Computed values

crystal & space group & functional & remark & mean distance from Si to its 6 nearest neighbours [Å] \\
\hline
HfMn$_3$Fe$_3$Si$_4$Ge$_2$ & #1 & PBEsol & not the ground state & 2.432 \\